First-principles data

1. Fr2LuAgBr6 (Fm-3m), neutral H interstitial, 30-atom cell: GAM net spin magnetic moment per cell 1 μ_B
2. 2H-ZnSe, point defect Fe_Zn, with 25% iron: DFT-HSE06 net spin magnetic moment per cell 3.998 μ_B, max. atomic spin moment m_s 3.561 μ_B
3. Cd3Sn3WO12 (#146), neutral point defect Vac_Sn, 38-site supercell: BEEF-vdW net spin magnetic moment per cell 4 μ_B, max. atomic spin moment m_s 0.584 μ_B
4. CuPtF6 (#2), point defect Sb_Cu (site 1 of 2), substitution level 1/6: DFT-r2SCAN net spin magnetic moment per cell 4 μ_B, max. atomic spin moment m_s 0.703 μ_B